Relaxed structures from a DFT study of Si on Ge's site in free-standing monolayer GeSe (puckered)

They can include metastable forms and reference structures, such as a clean host or a free molecule. Learned potentials proposed many of the starting structures, and made any amorphous part.

A slab (Ge49Se50Si, charge -2), relaxed in HSE06:
100
Lattice="18.9911 0 0 0 23.0254 0 0 0 19" pbc="T T F"
Se 1.666 21.17 7.53
Se 6.026 20.736 7.631
Ge 3.717 18.409 7.713
Ge 18.789 22.891 7.703
Ge 11.454 18.071 7.843
Ge 7.647 22.703 7.822
Se 9.635 16.34 7.947
Se 1.833 16.635 7.936
Se 5.658 16.759 7.863
Ge 15.152 18.174 7.883
Ge 7.55 18.588 7.906
Ge 15.212 13.644 8.047
Ge -0.001 13.718 8.014
Ge 3.775 13.787 7.965
Ge 7.564 13.886 8.023
Se 17.055 16.493 7.996
Ge 18.887 18.325 7.962
Se 16.967 21.188 8.029
Ge 11.394 22.963 7.991
Ge 15.173 22.994 7.956
Se 17.074 3.057 8.125
Ge 11.314 4.632 8.133
Ge 15.127 4.734 8.142
Ge 3.816 9.239 8.138
Ge 7.602 9.274 8.139
Se 13.312 11.944 8.137
Ge 11.359 13.892 8.136
Se 13.363 16.383 8.065
Se 9.635 21.145 8.07
Se 13.308 21.281 8.058
Se 9.442 2.879 8.218
Se 1.903 3.021 8.178
Se 13.258 2.951 8.189
Ge 7.526 4.574 8.164
Ge 3.853 4.667 8.193
Ge 0.006 4.771 8.195
Se 5.719 7.533 8.249
Ge 0.009 9.198 8.159
Ge 11.372 9.295 8.182
Ge 15.174 9.276 8.218
Se 17.155 11.939 8.183
Se 1.912 12.016 8.157
Se 5.685 12.091 8.158
Se 9.436 12.149 8.166
Ge 3.532 22.714 8.195
Se 1.935 7.49 8.261
Se 9.483 7.534 8.273
Se 17.093 7.479 8.283
Se 13.255 7.551 8.311
Se 5.623 2.857 8.391
Si 2.252 1.179 9.628
Ge 5.036 21.256 9.881
Ge 2.04 20.972 9.986
Se 3.711 19.083 10.112
Se 0.057 0.498 10.194
Se 7.497 0.312 10.315
Ge 5.626 16.303 10.339
Se 11.491 18.778 10.29
Se 15.153 18.834 10.32
Se 11.394 0.496 10.443
Se 15.239 0.605 10.399
Se 0.036 14.402 10.434
Se 3.781 14.473 10.36
Se 7.496 14.57 10.438
Ge 1.876 16.193 10.404
Ge 9.399 16.335 10.405
Se 7.719 18.692 10.372
Se 18.886 18.795 10.388
Ge 17.157 2.328 10.502
Se 15.27 14.226 10.485
Ge 17.105 16.098 10.479
Ge 9.529 20.421 10.514
Ge 13.29 20.547 10.476
Ge 17.08 20.495 10.492
Ge 9.349 2.055 10.603
Ge 13.264 2.264 10.603
Se 0.01 5.224 10.644
Se 7.592 5.223 10.599
Se 11.355 5.181 10.59
Se 15.168 5.197 10.613
Se 3.832 5.264 10.631
Se 0.052 9.765 10.605
Se 3.82 9.824 10.584
Se 7.579 9.875 10.573
Se 11.338 9.91 10.613
Ge 1.913 11.536 10.629
Ge 5.689 11.599 10.62
Ge 13.274 11.647 10.6
Ge 9.466 11.657 10.626
Se 11.438 14.232 10.588
Ge 13.329 15.904 10.566
Ge 9.481 6.941 10.709
Ge 13.248 6.916 10.742
Ge 1.925 6.968 10.72
Ge 5.718 6.981 10.709
Ge 17.082 6.95 10.732
Se 15.213 9.796 10.654
Ge 17.116 11.498 10.659
Ge 5.82 2.326 10.828
Se 3.495 1.582 11.47

A slab (Ge49Se50Si, charge +2), relaxed in rev-vdW-DF2:
100
Lattice="19.7983 0 0 0 21.4263 0 0 0 19" pbc="T T F"
Se 1.959 2.594 7.958
Ge 19.743 21.355 8.131
Se 5.982 2.668 8.272
Se 17.791 2.657 8.334
Ge 4.131 4.51 8.295
Se 5.973 6.905 8.274
Se 1.996 19.718 8.326
Se 17.791 19.659 8.336
Ge 15.804 0.037 8.38
Ge 3.908 0.104 8.364
Ge 11.86 0.054 8.436
Se 9.924 2.571 8.353
Se 13.872 2.603 8.376
Ge 11.894 4.339 8.383
Ge 8.016 4.388 8.361
Ge 15.797 4.416 8.392
Se 1.976 6.866 8.36
Se 9.914 6.899 8.361
Se 13.853 6.909 8.359
Se 17.847 6.863 8.407
Ge 3.961 8.649 8.399
Ge 0.019 8.655 8.432
Ge 7.972 8.684 8.396
Ge 11.878 8.669 8.436
Se 5.932 11.131 8.409
Se 13.897 11.096 8.437
Se 1.987 11.158 8.389
Se 9.927 11.176 8.386
Se 17.814 11.151 8.429
Ge 3.958 12.913 8.448
Se 1.988 15.403 8.4
Se 5.972 15.416 8.431
Se 17.805 15.414 8.41
Ge 19.791 17.146 8.406
Ge 3.967 17.156 8.435
Se 13.85 19.703 8.405
Se 9.859 19.757 8.446
Ge 7.905 0.102 8.45
Ge 19.795 4.339 8.488
Ge 15.831 8.642 8.464
Ge 0.003 12.914 8.457
Ge 7.899 12.912 8.482
Ge 11.902 12.902 8.505
Ge 15.863 12.908 8.471
Se 9.894 15.406 8.491
Se 13.828 15.446 8.463
Ge 7.923 17.177 8.493
Ge 11.862 17.204 8.49
Ge 15.814 17.179 8.46
Se 5.86 19.808 8.54
Si 1.709 2.088 10.179
Se 0.028 0.527 10.67
Ge 17.756 2.279 10.841
Ge 6.018 2.43 10.794
Se 4.096 4.803 10.816
Ge 6.025 6.571 10.814
Se 15.856 0.456 10.896
Se 3.591 0.908 10.897
Ge 9.914 2.236 10.888
Ge 13.85 2.202 10.899
Se 7.93 4.721 10.902
Se 11.87 4.729 10.912
Se 15.822 4.815 10.932
Ge 2.133 6.459 10.851
Ge 9.924 6.492 10.877
Ge 13.79 6.523 10.883
Ge 17.598 6.706 10.909
Se 3.936 8.935 10.94
Se 0.034 9.041 10.948
Se 7.932 9.014 10.923
Ge 5.934 10.738 10.92
Ge 13.822 10.749 10.936
Ge 1.999 10.783 10.912
Ge 9.884 10.793 10.909
Ge 1.984 15.033 10.931
Ge 17.821 15.045 10.94
Se 0.011 17.575 10.923
Ge 1.967 19.324 10.878
Ge 17.803 19.311 10.872
Ge 13.841 19.364 10.936
Se 7.868 0.55 10.953
Se 11.887 0.452 10.957
Se 0.673 4.012 11.035
Se 15.928 8.889 11.031
Se 11.877 9.021 10.979
Ge 17.884 10.775 10.952
Se 11.906 13.235 11.037
Se 0 13.269 10.983
Se 3.966 13.285 10.975
Se 7.916 13.256 11.015
Se 15.837 13.303 10.99
Ge 5.933 15.036 10.957
Ge 9.898 14.997 11.007
Ge 13.868 15.042 10.984
Se 3.938 17.558 10.959
Se 7.886 17.603 11.019
Se 11.854 17.623 11.004
Se 15.853 17.59 10.983
Ge 5.918 19.315 11.042
Ge 9.885 19.38 10.97

A slab (Ge49Se50Si, charge +1, net moment 1 μB), relaxed in rev-vdW-DF2:
100
Lattice="19.7983 0 0 0 21.4263 0 0 0 19" pbc="T T F"
Se 1.98 2.579 8.115
Ge 0.012 0.033 8.187
Ge 3.948 0.035 8.187
Se 5.944 2.598 8.165
Se 9.9 2.579 8.218
Se 13.857 2.578 8.216
Se 17.814 2.597 8.163
Ge 3.976 4.361 8.238
Ge 19.781 4.36 8.234
Se 1.979 6.883 8.215
Se 5.934 6.864 8.221
Se 9.897 6.871 8.236
Se 13.86 6.873 8.234
Se 17.823 6.866 8.218
Se 1.981 15.409 8.248
Se 1.98 19.694 8.184
Se 5.927 19.721 8.228
Se 9.891 19.726 8.246
Se 13.867 19.725 8.246
Se 17.831 19.718 8.227
Ge 7.912 0.059 8.27
Ge 11.879 0.056 8.288
Ge 15.847 0.057 8.268
Ge 11.879 4.337 8.277
Ge 7.932 4.352 8.264
Ge 15.826 4.351 8.259
Ge 0.002 8.639 8.299
Ge 3.958 8.638 8.3
Ge 7.918 8.625 8.324
Ge 11.878 8.633 8.336
Ge 15.839 8.628 8.323
Se 9.908 11.139 8.294
Se 13.849 11.139 8.293
Se 1.98 11.153 8.263
Se 5.955 11.156 8.274
Se 17.803 11.156 8.273
Ge 3.965 12.911 8.335
Ge 19.793 12.911 8.335
Se 5.958 15.418 8.269
Se 9.906 15.449 8.305
Se 13.851 15.449 8.305
Se 17.8 15.418 8.268
Ge 3.966 17.165 8.286
Ge 7.926 17.196 8.329
Ge 11.879 17.219 8.344
Ge 15.832 17.196 8.329
Ge 19.793 17.165 8.286
Ge 7.924 12.913 8.352
Ge 11.878 12.901 8.369
Ge 15.833 12.913 8.351
Si 1.98 2.196 10.504
Se 0.107 0.532 10.707
Se 3.851 0.53 10.707
Ge 5.911 2.245 10.681
Ge 9.886 2.205 10.737
Ge 13.874 2.205 10.735
Ge 17.848 2.248 10.68
Ge 5.908 6.444 10.735
Ge 17.847 6.448 10.731
Ge 1.978 6.462 10.728
Ge 1.98 19.327 10.715
Ge 5.92 19.347 10.749
Ge 17.839 19.348 10.748
Se 11.88 0.444 10.81
Se 7.883 0.458 10.789
Se 15.877 0.459 10.787
Se 0.034 4.666 10.768
Se 3.921 4.664 10.772
Se 7.9 4.71 10.794
Se 11.88 4.721 10.801
Se 15.858 4.713 10.788
Ge 9.897 6.477 10.754
Ge 13.863 6.479 10.752
Se -0.001 8.998 10.823
Se 3.96 8.997 10.824
Se 7.908 8.98 10.846
Se 15.85 8.981 10.846
Ge 9.89 10.737 10.817
Ge 13.867 10.737 10.816
Ge 1.98 10.758 10.785
Ge 5.934 10.755 10.797
Ge 17.824 10.756 10.796
Ge 1.98 15.044 10.78
Ge 5.942 15.048 10.797
Ge 17.816 15.048 10.797
Ge 9.903 15.052 10.828
Ge 13.855 15.052 10.828
Se 0.007 17.569 10.801
Se 3.953 17.569 10.801
Se 7.897 17.609 10.846
Se 15.862 17.609 10.846
Ge 9.891 19.376 10.77
Ge 13.868 19.377 10.769
Se 11.879 8.979 10.863
Se 3.962 13.287 10.852
Se 7.926 13.292 10.87
Se 11.879 13.291 10.885
Se 15.832 13.292 10.869
Se 19.796 13.287 10.852
Se 11.88 17.623 10.86

A slab (Ge49Se50Si), relaxed in rev-vdW-DF2:
100
Lattice="19.7983 0 0 0 21.4263 0 0 0 19" pbc="T T F"
Ge 0.006 0.027 8.224
Ge 3.955 0.028 8.226
Se 1.98 2.564 8.25
Se 5.938 2.576 8.204
Se 9.898 2.569 8.22
Se 13.859 2.568 8.218
Se 17.82 2.576 8.201
Se 1.98 6.852 8.233
Se 5.94 6.857 8.228
Se 9.899 6.851 8.234
Se 13.858 6.852 8.232
Se 17.818 6.857 8.224
Se 1.98 11.137 8.231
Se 5.943 11.137 8.236
Se 9.904 11.142 8.241
Se 13.854 11.141 8.239
Se 17.815 11.137 8.233
Se 1.981 15.414 8.217
Se 5.946 15.419 8.227
Se 9.899 15.432 8.241
Se 13.858 15.433 8.239
Se 17.813 15.42 8.223
Se 1.981 19.694 8.186
Se 5.935 19.712 8.216
Se 9.895 19.717 8.226
Se 13.862 19.717 8.223
Se 17.824 19.711 8.211
Ge 7.916 0.048 8.278
Ge 11.878 0.046 8.282
Ge 15.842 0.047 8.274
Ge 0.001 4.332 8.286
Ge 3.959 4.332 8.287
Ge 7.921 4.33 8.28
Ge 11.879 4.325 8.284
Ge 15.837 4.33 8.277
Ge 0.001 8.61 8.289
Ge 3.959 8.61 8.291
Ge 7.919 8.611 8.291
Ge 11.878 8.608 8.295
Ge 15.838 8.611 8.288
Ge -0.001 12.892 8.286
Ge 3.962 12.892 8.287
Ge 7.922 12.895 8.295
Ge 11.879 12.899 8.296
Ge 15.835 12.895 8.292
Ge -0.001 17.169 8.267
Ge 3.962 17.169 8.269
Ge 7.92 17.184 8.286
Ge 11.878 17.191 8.293
Ge 15.837 17.184 8.283
Se 0.073 0.477 10.736
Se 3.886 0.477 10.739
Si 1.979 2.149 10.664
Ge 5.915 2.201 10.719
Ge 9.891 2.183 10.738
Ge 13.869 2.182 10.737
Ge 17.843 2.201 10.716
Ge 1.979 6.448 10.749
Ge 5.923 6.456 10.746
Ge 13.863 6.459 10.748
Ge 17.834 6.456 10.743
Ge 1.979 10.75 10.749
Ge 1.98 15.038 10.738
Ge 5.939 15.04 10.746
Ge 17.819 15.041 10.743
Ge 1.98 19.321 10.711
Ge 5.93 19.332 10.734
Ge 9.895 19.341 10.745
Ge 13.864 19.341 10.742
Ge 17.829 19.333 10.729
Se 7.9 0.435 10.794
Se 11.879 0.43 10.799
Se 15.858 0.434 10.789
Se -0.001 4.693 10.801
Se 3.959 4.693 10.802
Se 7.911 4.701 10.8
Se 11.879 4.704 10.803
Se 15.846 4.701 10.797
Ge 9.896 6.458 10.75
Se -0.001 8.993 10.807
Se 3.959 8.993 10.809
Se 7.921 8.994 10.808
Se 11.879 8.99 10.813
Se 15.838 8.993 10.806
Ge 5.94 10.749 10.754
Ge 9.899 10.748 10.759
Ge 13.86 10.748 10.757
Ge 17.818 10.75 10.751
Se -0.001 13.283 10.802
Se 3.96 13.282 10.804
Se 7.921 13.286 10.813
Se 11.88 13.29 10.814
Se 15.837 13.286 10.809
Ge 9.9 15.044 10.759
Ge 13.859 15.044 10.757
Se 0.002 17.566 10.782
Se 3.957 17.567 10.784
Se 7.909 17.584 10.803
Se 11.879 17.586 10.808
Se 15.85 17.584 10.8

A slab (Ge49Se50Si, charge -1, net moment 1 μB), relaxed in rev-vdW-DF2:
100
Lattice="19.7983 0 0 0 21.4263 0 0 0 19" pbc="T T F"
Se 1.877 19.532 7.462
Ge 3.875 21.329 7.499
Ge 19.723 21.409 7.833
Se 1.974 15.406 7.907
Se 5.967 15.383 7.943
Se 17.763 15.393 7.921
Ge 3.961 17.151 7.922
Ge 19.783 17.153 7.925
Se 17.744 19.699 7.862
Ge 15.778 0.059 8.047
Se 1.967 11.127 8.017
Se 5.929 11.126 8.034
Se 9.909 11.125 8.039
Se 13.858 11.142 8.035
Se 17.798 11.132 8.02
Ge 19.773 12.879 8.036
Se 9.857 15.443 8.006
Se 13.804 15.424 7.961
Ge 15.803 17.175 8.02
Se 13.806 19.731 7.986
Se 9.843 19.757 8.044
Ge 11.83 0.069 8.121
Se 13.84 2.597 8.073
Se 17.846 2.556 8.069
Se 1.973 6.849 8.134
Se 13.868 6.816 8.108
Se 17.847 6.803 8.131
Se 5.939 6.879 8.13
Se 9.9 6.863 8.095
Ge 0.005 8.586 8.145
Ge 11.887 8.606 8.134
Ge 15.858 8.557 8.129
Ge 3.953 12.88 8.052
Ge 7.911 12.887 8.082
Ge 11.89 12.895 8.086
Ge 15.841 12.916 8.068
Ge 7.897 17.194 8.059
Ge 11.842 17.198 8.059
Se 5.866 19.788 8.14
Ge 7.859 0.111 8.223
Se 9.849 2.584 8.153
Ge 3.971 4.295 8.242
Ge 7.83 4.293 8.231
Ge 11.841 4.34 8.183
Ge 15.856 4.326 8.172
Ge 3.949 8.608 8.157
Ge 7.92 8.63 8.154
Se 2.085 2.53 8.296
Ge 0.081 4.238 8.251
Se 5.857 2.489 8.364
Si 2.79 0.588 9.649
Ge 2.005 19.42 10.009
Se 0.081 0.264 10.362
Ge 1.963 15.077 10.44
Ge 17.817 15.105 10.444
Se 0.036 17.64 10.42
Se 3.914 17.568 10.426
Ge 17.9 19.407 10.392
Ge 17.917 2.024 10.548
Ge 1.958 10.795 10.544
Ge 17.804 10.786 10.544
Se 19.782 13.32 10.538
Ge 5.911 15.083 10.466
Ge 9.888 15.06 10.524
Ge 13.864 15.11 10.487
Se 15.84 17.576 10.52
Ge 9.861 19.333 10.549
Ge 13.862 19.298 10.501
Se 11.875 0.407 10.643
Se 15.822 0.378 10.57
Ge 13.874 2.16 10.579
Ge 13.888 6.432 10.627
Ge 9.916 6.516 10.614
Se 11.897 9.023 10.643
Se 15.841 9.018 10.627
Se 19.78 9.04 10.649
Ge 5.937 10.794 10.56
Ge 9.919 10.797 10.559
Ge 13.873 10.779 10.552
Se 3.937 13.317 10.557
Se 7.899 13.309 10.591
Se 11.877 13.327 10.591
Se 15.839 13.345 10.577
Se 7.861 17.596 10.586
Se 11.857 17.556 10.573
Ge 5.855 19.344 10.64
Ge 9.89 2.147 10.666
Se 0.014 4.674 10.731
Se 11.883 4.714 10.693
Se 15.864 4.654 10.687
Se 3.971 4.781 10.735
Se 7.942 4.794 10.72
Ge 17.862 6.415 10.658
Ge 1.976 6.47 10.659
Ge 5.914 6.534 10.659
Se 3.943 9.044 10.665
Se 7.931 9.055 10.661
Se 7.936 0.378 10.752
Ge 6.018 2.285 10.9
Se 4 0.883 11.538

A slab (Ge49Se50Si, charge -2), relaxed in rev-vdW-DF2:
100
Lattice="19.7983 0 0 0 21.4263 0 0 0 19" pbc="T T F"
Se 1.802 19.517 7.48
Se 6.223 19.36 7.563
Ge 3.97 17.089 7.747
Ge 19.69 21.342 7.734
Se 1.941 15.357 7.812
Se 5.959 15.366 7.753
Se 17.824 2.688 7.936
Se 5.959 11.153 7.942
Se 10.042 15.266 7.876
Se 13.907 15.302 7.947
Se 17.768 15.331 7.898
Ge 7.86 17.296 7.903
Se 9.992 19.659 7.906
Se 17.748 19.661 7.897
Se 13.877 19.751 7.942
Ge 7.945 21.301 7.909
Ge 11.876 0.061 8.026
Ge 15.821 0.081 7.995
Se 9.841 2.575 8.037
Se 13.841 2.616 7.993
Se 1.995 6.919 8.023
Se 5.976 6.935 8.019
Se 9.891 6.859 8.041
Se 1.98 11.117 7.954
Se 9.909 11.148 7.985
Se 13.864 11.067 7.991
Se 17.837 11.077 7.999
Ge 3.957 12.902 7.976
Ge 7.958 12.923 8.005
Ge 19.779 12.855 8.02
Ge 11.916 17.045 7.974
Ge 15.809 17.087 7.981
Ge 19.742 17.109 7.98
Se 1.959 2.816 8.089
Ge 7.791 4.257 8.143
Ge 11.803 4.338 8.105
Ge 3.996 4.417 8.131
Ge 15.82 4.399 8.097
Ge 19.787 4.511 8.138
Se 13.839 6.86 8.077
Se 17.797 6.89 8.082
Ge 11.877 8.636 8.125
Ge 19.771 8.646 8.121
Ge 3.983 8.663 8.084
Ge 7.953 8.666 8.09
Ge 15.821 12.822 8.086
Ge 11.833 12.975 8.11
Ge 3.69 21.133 8.118
Ge 15.779 8.672 8.158
Se 5.789 2.507 8.264
Si 2.337 1.056 9.653
Ge 5.263 19.79 9.889
Ge 2.231 19.464 9.983
Se 3.973 17.538 10.229
Se 0.121 0.398 10.275
Ge 1.965 15.086 10.344
Ge 5.943 15.122 10.291
Ge 17.873 2.256 10.404
Ge 17.876 15.103 10.436
Ge 9.778 15.247 10.387
Se 7.977 17.437 10.413
Ge 9.861 19.204 10.424
Ge 17.838 19.202 10.426
Ge 13.85 19.307 10.444
Se 7.825 0.261 10.451
Se 11.863 0.399 10.537
Se 15.892 0.475 10.498
Ge 9.751 2.034 10.521
Ge 13.84 2.179 10.491
Ge 9.884 6.477 10.546
Ge 1.987 6.566 10.542
Ge 5.95 6.582 10.549
Ge 1.99 10.809 10.482
Ge 5.961 10.838 10.467
Ge 9.932 10.824 10.508
Ge 17.783 10.766 10.529
Ge 13.813 10.857 10.51
Se 0.028 13.304 10.522
Se 3.958 13.325 10.468
Se 7.891 13.369 10.503
Ge 13.869 14.927 10.491
Se 19.721 17.438 10.474
Se 11.937 17.514 10.485
Se 15.823 17.53 10.488
Se 11.86 4.696 10.62
Se 15.855 4.682 10.629
Se 0.003 4.788 10.636
Se 7.908 4.755 10.632
Se 4.005 4.882 10.621
Ge 13.841 6.443 10.578
Ge 17.816 6.516 10.596
Se 0.027 9.037 10.633
Se 11.856 9.033 10.632
Se 3.985 9.067 10.599
Se 7.934 9.083 10.596
Se 11.911 13.237 10.616
Se 15.871 13.22 10.587
Se 15.83 9.027 10.659
Ge 5.912 2.263 10.766
Se 3.584 1.386 11.52
